According to r2SCAN+rVV10, ThGe2 (space group No. 191) has a ρ_calc of 9.27 g/cc, a formation energy ΔEcp relative to the most competing phases of 128 meV atom⁻¹, an energy of cohesion of 5.41 eV per atom and a total DOS at the Fermi energy of 0.48 per eV per atom. Experiment gives ThGe2 (ZrSi2 type, Cmcm) a density of 8.66 g/cm³ (X-ray).
At the DFT-PBEsol level, the Ir/Ni1/Co2/Ir1/Au1 multilayer under −1% strain shows an elastic energy Eel of the magnetic film plus cap of 1.98 J m⁻².
According to DFT-HSE06, Na5Sr2Sb3 (space group No. 139) has a computed VBM–CBM gap of 1.34 eV.
According to r2SCAN+rVV10, a (11-20)-oriented CsMgCl3 surface (space group No. 194) has a γ_surf of 0.28 J m⁻².
At the DFT-r2SCAN level, InAlS3 (space group No. 141) shows a ρ_calc of 3.69 g/cc, a formation energy ΔEcp relative to the most competing phases of 40 meV atom⁻¹ and an energy of cohesion of 3.95 eV per atom.
At the DFT-r2SCAN level, LaB6 (space group No. 221) shows a formation enthalpy of -0.63 eV per atom. In experiments on it, the formation enthalpy is -400 kJ/mol (cubic hexaboride).
According to r2SCAN+rVV10, ThTe2 (space group P4/nmm) (no spin) has a ρ_calc of 8.35 g/cc and an energy of cohesion of 5.12 eV per atom.
At the DFT-r2SCAN level, Si: silicon with 1 B and 2 Sb added, and 2 Si removed, structure 51cfd0 shows a relative energy (starting structure = 0) of -0.24 eV.
According to DFT-HSE06, CsNa2BaH5 (space group No. 5) has a computed VBM–CBM gap of 4.11 eV.
At the RPBE level, Pt/Rh(111), 160 °C, 100 Pa (remark: counted from water less hydrogen) shows an energy of O* of 2.01 eV.
At the DFT-r2SCAN level, Ag3PO4 (space group No. 218) shows a ρ_calc of 6.37 g/cc, a formation energy ΔEcp relative to the most competing phases of 12 meV atom⁻¹ and an energy of cohesion of 4.14 eV per atom. Measurements on it find a density of 6.4 g/cm³.
At the DFT-HSE06 level, ⅔ H + ⅓ SH on Si(111) at −1.9% strain shows an E_vac − E_VBM of 5.08 eV and a surface electron affinity of 4.16 eV.